DFT results

a single Hf adatom on monolayer 1T-HfS2; r2SCAN+rVV10 (remark: this method missed its lab check on metal adatoms; may depend on the cell and k-mesh); adsorption energy from the free atom (negative if bound) -4.856 eV
reaction SiH3N(CH3)2* → N(CH3)2* + SiH3* on Ru/Si-terminated CsCl-type RuSi(110) precovered with 12.3 O per nm², supercell area of 0.97 nm²; harmonic transition-state theory on rev-vdW-DF2 (remark: this method missed its lab check on clean surfaces' barriers; the surface itself rearranges; counts from the reactant's rearranged layer; the top may be too high, as its layer is in a higher form than the reactant's; the search may have missed a lower arrangement of the layer; may include a further rebuilding of the surface; may be too fast, as any rise to the separated fragments isn't counted); log10 of the reaction probability per collision from the gas (300 °C, if the layer doesn't block it) -20.6
the aqueous cleavage of the Si-Ge bond of Si(OH)-Ge at a corner of a ten-atom cage cut from silicon and capped with H, as on a (111) face, with Si elsewhere (a cluster model of SiGe) by HF2⁻, 3 further explicit waters, etchant at 1 mol/L, associative path; ωB97M-V/SMD//B3LYP-D4 (remark: this method missed its lab check; the change with temperature is unreliable; rough, as its top isn't a saddle; ωB97M-V's barriers for Ge and SiGe are far above those from measured etch rates); Gibbs energy barrier at 80 °C (largest rise from the reactants or any minimum reached first) 61.1 kJ/mol; log10 of the Eyring rate per bond in s⁻¹ (80 °C, 1 mol/L of etchant) 3.8
near-interfacial O_i defect in the Al2O3-on-4H-SiC(0001) structure, 0.4 Å from interface 2 on the amorphous Al2O3 side, C face (000-1) of 4H-SiC, q = +1: 1 Al + 1 C bonds, q = 0: 1 Al + 1 C bonds; r²SCAN (remark: one site in one model; shallow levels aren't counted); stable charge across the gap of 4H-SiC 0.00 e